crystal & symmetry & case & functional & result \\
\hline
FeAl$_3$O$_6$ & R3 & substrate: sapphire(0001) & r2SCAN+U & ε$_{misfit}$ (best simple match on α-Al₂O₃(0001)) 1.8 %; ε$_{misfit}$ (best symmetry-preserving match on α-Al₂O₃(0001)) 1.8 %; in-plane strain ε at the optimal simple symmetry-retaining epitaxial match with sapphire(0001) 1.8 %; MCIA on α-Al₂O₃(0001) (mismatch ≤ 2%) 20 Å²; strain energy on sapphire(0001) 9.7 meV per atom \\
NiMnAl$_2$O$_6$ & R3 & substrate: sapphire(0001) & r2SCAN+U & ε$_{misfit}$ (best simple match on α-Al₂O₃(0001)) 1.7 %; ε$_{misfit}$ (best symmetry-preserving match on α-Al₂O₃(0001)) 1.7 %; in-plane strain ε at the optimal simple symmetry-retaining epitaxial match with sapphire(0001) 1.7 %; MCIA on α-Al₂O₃(0001) (mismatch ≤ 2%) 20 Å² \\